In5Zr4Sc in P4/mmm, tetragonal, neutral indium-site vacancy (V_In) (site 2 of 3), 40 atoms/cell | DFT-PBEsol | DOS near E_F (about ±0.4 eV): 0.742 states/eV per atom
NiMnCa3O6 in R-3c, rhombohedral | GW (G0W0@r2SCAN) (remark: not the ground state) | theoretical width of the largest electronic gap close to E_F: 4.096 eV | theoretical electronic gap between occupied and empty levels: 4.096 eV